First-principles data

bulk HfF4 [C2/c], etch reaction HfF4(s) + 4 iPrOH(g) → Hf(OiPr)4(g) + 4 HF(g)
functional: HSE06-D3(BJ)//r²SCAN+rVV10
remark: only r2SCAN+rVV10 has a lab check's verdict
net reaction energy per atom removed: 3.92 eV